Simulation summary

We ran r²SCAN on HSE06 geometries on a substitutional N impurity at the O site neighboring a substitutional N impurity at the O site in alpha-quartz silicon(IV) oxide in P3221 (charge +1, spin 1/2, about C1 symmetry, nucleus: O with 2 Si at 1.59 to 1.63 Å, 2.74 Å from the atom with the most spin) (remark: in a test radical the isotropic part was over 25% off the all-electron value) and found that its ¹⁷O isotropic hyperfine coupling constant is -6.56 MHz and its ¹⁷O axial hyperfine parameter b with A∥ = a + 2b is -2.64 MHz. When the gas-phase ion-pair formation e⁻ + Ti(OtBu)3 → Ti(OtBu)2⁺ + OtBu⁻ + e⁻ is calculated with B2GP-PLYP-D3(BJ)//ωB97X-D3(BJ) (remark: not checked against measurements), the thermochemical onset at 0 K is 9.06 eV. When the aqueous cleavage of the Si-Si bond of Si(SiH3)(NH2)(OH)-SiH3 (a cluster model of silicon with nitrogen) by OH⁻ (3 further explicit waters, etchant at 1 mol/L, associative path) is calculated with DLPNO-CCSD(T)/CBS//B3LYP-D4 plus ωB97M-V/SMD solvation (remark: this method missed its lab check), the largest free energy barrier at 25 °C measured from the reactants or any preceding minimum is 55.1 kJ mol⁻¹ and the log₁₀(k_TST/s⁻¹) per bond (25 °C, [etchant] = 1 M) is 3.1. We ran G0W0 from r²SCAN on free-standing monolayer 2H-WS2 and found that its theoretical band gap energy is 2.70 eV. When an interstitial Ta atom in β-trisilicon tetranitride (charge 0, spin 1/2, about S6 symmetry, nucleus: N with 3 Si at 1.72 to 1.74 Å, 3.34 Å from the atom with the most spin, mean of 6 alike) is calculated with HSE06, the ¹⁴N A-tensor eigenvalue of smallest magnitude is 2.13 MHz, the ¹⁴N principal hyperfine coupling constant (middle by magnitude) is 2.18 MHz, the A(¹⁴N) principal value (largest in magnitude) is 3.86 MHz and the core spin-polarisation contribution to the ¹⁴N Fermi contact term is -0.38 MHz. When a C atom (in CHF2; bonded to H and 2 F, and to Si of the surface) of reacted CF2 (turned into CHF2 (with H from the slab, on Si)) on hydrogen-passivated Si(110) surface with one H per outermost Si atom (coverage 0.80 per nm²) is calculated with r²SCAN ΔSCF on r²SCAN+rVV10 geometries (remark: not checked against measurements; other products may be lower), the carbon 1s core-electron binding energy shift (ΔCEBE) from C bonded to 2 F in gaseous CF2 is -5.29 eV, the C 1s binding-energy shift excluding final-state relaxation, relative to C coordinated to 2 F in gaseous CF2 is -1.50 eV and the core-hole screening part of the C 1s CLS relative to C coordinated to 2 F in an isolated CF2 molecule is -3.79 eV. When L12 NbRh3 (r2SCAN structure) is calculated with LAK, the ballistic conductance per unit area across the (001) plane is 0.805 ×10¹⁵ S/m², the ballistic conductance per unit area across the (110) plane is 0.772 ×10¹⁵ S/m² and the ballistic conductance per unit area across the (111) plane is 0.781 ×10¹⁵ S/m². We ran RPBE//rev-vdW-DF2 on C2* → 2 C* on the Co/Si-terminated CoSi2(110) surface (remark: not checked against measurements) and found that its reaction energy E_rxn, non-interacting separate adsorbates is 0.55 eV. When the first transition state in the aqueous cleavage of the Si-N bond of Si(OH)3-NH2 (a cluster model of silicon nitride) by F⁻ (1 further explicit water, etchant at 1 mol/L, associative path; at this point: Si-F forms) is calculated with ωB97M-V/SMD//B3LYP-D4, the Si-N WBO (bond to leaving group) is 0.81, the central Si atomic charge (IAO) is 1.87 e, the IAO atomic charge on the departing N atom is -1.06 e and the Wiberg bond index (WBI) for the incipient Si–F bond is 0.18. We ran one-shot HSE06 on r²SCAN+rVV10 orbitals and geometries on a free-standing (001) slab of tetragonal (P42/nmc) HfO2 with 5 cation layers (indexed on a 3.6 × 3.6 × 5.2 Å cell, bare) (remark: not checked against measurements) and found that its polymorph energy of the bulk from which the slab was cut, measured from the monoclinic (P21/c) bulk is 155.5 meV per cation. We ran r²SCAN on an O atom (bonded to 1 In, 2 Ga and 1 Zn; 2.96 Å from the defect) at interstitial H (charge -1; as H on metal; nearest metals Zn at 1.7 Å, In at 1.9 Å, Zn at 2.6 Å, Ga at 2.8 Å and Ga at 3.0 Å) in InGaZnO4 quenched into the amorphous state at 270 K ps⁻¹ (remark: not checked against measurements; a learned potential made the glass; usually not the lowest form at this charge; without the cell's charged background, about 0.2 eV higher per unit of positive charge; with the core hole its sign may differ) and found that its initial-state O 1s core-level binding energy shift relative to the O average in the defect-free film is 0.25 eV and its initial-state ΔBE(O 1s) vs. the same atom without the defect is -0.04 eV. When Ir on Ru's site at the basal ⟨a⟩ edge dislocation in Ru in P63/mmc (Burgers vector 1/3⟨11-20⟩, line along ⟨1-100⟩, glide plane (0001), one defect per 9.3 Å of line) is calculated with r²SCAN on PBEsol geometries (remark: this method missed its lab check in other metals), the segregation energy to the dislocation, sign chosen so that positive means attraction is 0.07 eV. We ran HSE06 on wurtzite GaN with Er on 41.7% of the cation sites (stress-free, one quasi-random Ga28Er20N48 cell, single domain) (remark: not checked against measurements) and found that its C11 is 228 GPa, its C12 is 120 GPa, its C13 is 116 GPa, its C33 is 192 GPa and its C44 is 64 GPa. When the reaction Al(CH3)3(g) + 1/3 [CuCl]3(g) → Cu(s) + Al(CH3)2Cl(g) + CH3(g) is calculated with ωB97M-V with measured sublimation enthalpies (remark: this method missed its lab check), the ΔH_rxn(298 K) is 0.48 eV. We ran r²SCAN+rVV10 on monoclinic (P21/c) HfO2 with Ca on 3.12% of the cation sites and compensating vacancies on 1.56% of the O sites (stress-free, one quasi-random Hf31CaO63 cell) (remark: not checked against measurements) and found that its tr(ε_∞)/3 is 4.52. We ran LAK on an O vacancy in a stack of amorphous Ta2O5 between TiN(001) electrodes with 5.2 more O per nm² (2.0 Å from the electrode's outer plane at interface 1, at a site bonded to 1 Ta + 1 Ti, 8.6×10¹³ per cm²) (remark: one site in one model; not checked against measurements) and found that its defect formation energy at the electrode Fermi level, referenced to O2 molecules is 4.22 eV, its ΔE for O scavenging from this site into an inner N site of the electrode, displaced N towards or into the interface (negative if favourable) is 4.57 eV, its O scavenging energy with this site's O substituting at an already empty N site in the electrode (negative = energy gain) is -0.38 eV and its energy to move O from this site to the nearer interface (negative if favorable) is 2.65 eV. We ran LC-ωPBE-D3(BJ)/SMD//B3LYP-D4 on Si–F bond breaking by NH3-assisted water attack on the Si(OSiH3)3–F cluster model of fluorinated SiO2 in aqueous media (3 further explicit waters, etchant at 1 mol/L, associative path) (remark: this method missed its lab check; in ωB97M-V/SMD it lies below a neighboring minimum, so is no barrier from that side) and found that its relative Gibbs energy of TS2 (hydrogen transfer, 25 °C, separated reactants as zero) is 22.8 kJ mol⁻¹. When randomly placed Nb atoms on Al sites in Al3Nb in I4/mmm (D022 structure, 6.2 per 100 lattice sites, or 8% of the Al sites) is calculated with LDA on PBEsol geometries, the DOS at E_F is 0.33 states/(eV atom). When a surface Mo atom (bonded to 10 Mo, and to 2 F and W of the adsorbate; 0.1 Å below the adsorbate-free surface's top heavy atom) beside intact adsorbed WF6 on bare Mo(110) surface (coverage 0.89 per nm²) is calculated with r²SCAN on r²SCAN+rVV10 geometries (remark: partly dissociated, with a bond stretched by over 18%; at best metastable, as a reacted form is lower), the ground-state partial charge on Mo from Bader analysis is 0.26 e and the Bader charge of Mo with the core hole (hole charge included) is -0.19 e. We ran ωB97M-V//ωB97X-D3(BJ) on the Cl⁻ + Sr channel in DEA to gaseous SrCl (remark: not checked against measurements) and found that its thermochemical onset at 0 K is 0.56 eV. We ran r²SCAN ΔSCF on an In atom (neighbours O at 2.16, 2.21, 2.23, 2.24 and 2.37 Å; H at 1.87 Å; nearest metal Ga at 3.12 Å; 1.87 Å from the defect) at interstitial H (charge -1; as H on metal; nearest metals In at 1.9 Å, In at 2.0 Å, Ga at 2.8 Å, Ga at 3.0 Å and In at 3.5 Å) in amorphous phase of In-Ga-Zn-O with 3:2:1 cation stoichiometry (remark: not checked against measurements; a learned potential made the glass; the structure isn't a minimum in HSE06; usually not the lowest form at this charge; without the cell's charged background, about 0.2 eV higher per unit of positive charge) and found that its In 3d core-level binding energy shift relative to the In average in the defect-free film is 0.05 eV. We ran B3LYP-D4/C-PCM on the aqueous GeF3-OGe(OH)3 + HF + H3O⁺ reaction (Ge–O cleavage, GeO2 cluster model) (3 further explicit waters, etchant at 1 mol/L, its parts already together, associative path) (remark: this method missed its lab check) and found that its Gibbs free energy rise ΔG (25 °C, between the two barrier-defining points of ωB97M-V) is 37.1 kJ mol⁻¹. When CH3F(ads) → CH3(ads) + F(ads) on IrAl(110) with mixed Al/Ir termination is calculated with rev-vdW-DF2 (remark: not checked against measurements), the reaction energy E_rxn, non-interacting separate adsorbates is -1.03 eV. We ran transition-state theory on r²SCAN+rVV10 (no better than guessing on published processes) on the initial uptake of Mo(C6H6)2 with no inhibitor on amorphous Si3N4 with 4.3 NH2 and 4.3 NH per nm² versus amorphous SiO2 with 4.1 OH per nm² (precursor at 10 Pa) (remark: this method missed its lab check on sticking probabilities; first steps on ideal surfaces, not a film's selectivity; one patch of a glass that a learned potential made; the limits are for a further step that takes 1 s or no time; the slab has a lower form; this approach missed its lab check on selectivity; uptake on Si3N4 may be too low; uptake on SiO2 may be too low) and found that its lower end of the estimated range of log10 of the Si3N4 versus SiO2 uptake-rate ratio at 150 °C is -16.1, its lower end of the estimated range of log10 of the Si3N4 versus SiO2 uptake-rate ratio at 250 °C is -13.0, its lower end of the estimated range of log10 of the Si3N4 versus SiO2 uptake-rate ratio at 350 °C is -10.9, its upper limit of log10 of the uptake rate on Si3N4 over that on SiO2 at 150 °C is -9.4, its upper limit of log10 of the uptake rate on Si3N4 over that on SiO2 at 250 °C is -5.2 and its upper limit of log10 of the uptake rate on Si3N4 over that on SiO2 at 350 °C is -2.2. When O-deficient orthorhombic Pca2_1 HfO2 with uncompensated vacancies on 1.56% of the O sites ((001) film at +2% biaxial strain, Hf32O63 cell, lowest unconstrained path found for polarization reversal in 32 formula units) is calculated with r²SCAN (remark: not checked against measurements; the path passes a structure below both polar states; the saddle is unconfirmed; its saddle is one of uniform reversal; a path that begins at a vacancy wasn't tried), the polarization switching barrier is 23.1 meV per formula unit. When the gas-phase reaction [InMe2(vinyl)]2 → 2 InMe2(vinyl) is calculated with ωB97M(2)//PBE0-D3(BJ) (remark: not checked against measurements), the dissociation enthalpy (T = 298 K) is 87.1 kJ mol⁻¹. When CH3Cl adspecies on the Si termination of tetragonal MoSi2(112) is calculated with detailed balance with unit sticking on rev-vdW-DF2 (remark: this method missed its lab check on binding energies), the common logarithm of the desorption rate coefficient k_des in s⁻¹ at 200 °C is 11.1, the common logarithm of the desorption rate coefficient k_des in s⁻¹ at 300 °C is 11.5 and the common logarithm of the desorption rate coefficient k_des in s⁻¹ at 400 °C is 11.9. We ran r²SCAN+rVV10+SOC on an adatom of K on free-standing monolayer InSe (remark: depends on the cell's size; such values missed their lab check) and found that its (0/1-) acceptor level above the valence band is 2.64 eV, its (0/1-) acceptor level below the conduction band is -0.59 eV and its charge-state transition energy E(0/-1) on the absolute vacuum scale is -3.60 eV. We ran B2GP-PLYP-D3(BJ)//ωB97X-D3(BJ) on the gas-phase dissociation C6F12O → CF3CFC(O)CF(CF3)2 + F (parent molecule: perfluoro(2-methyl-3-pentanone)) (remark: not checked against measurements) and found that its D_0 is 4.50 eV. We ran PBEsol on HSE06 geometries on a tin–oxygen divacancy in tetragonal rutile tin(IV) oxide (charge -1, spin 1/2, about C1 symmetry, nucleus: Sn with 6 O at 2.02 to 2.08 Å, 2.07 Å from the atom with the most spin) and found that its net spin within the atom's Voronoi cell is -0.006 electrons. We ran PBE0-D3(BJ)//ωB97X-D3(BJ) on the gas-phase ion-pair formation e⁻ + CoCp2 → CoCp⁺ + Cp⁻ + e⁻ (remark: not checked against measurements; a ground state's spin is unsure) and found that its thermochemical onset at 0 K is 8.43 eV. When an isolated neutral Kr–I atom pair (lowest electronic state found) is calculated with scalar-relativistic r²SCAN, the energy of the highest occupied orbital at an internuclear distance of 2.2 Å is -4.31 eV, the energy of the highest occupied orbital at an internuclear distance of 2.4 Å is -5.38 eV, the energy of the highest occupied orbital at an internuclear distance of 2.6 Å is -6.24 eV, the energy of the highest occupied orbital at an internuclear distance of 2.8 Å is -6.60 eV, the energy of the highest occupied orbital at an internuclear distance of 3 Å is -6.70 eV and the energy of the highest occupied orbital at an internuclear distance of 3.25 Å is -6.80 eV.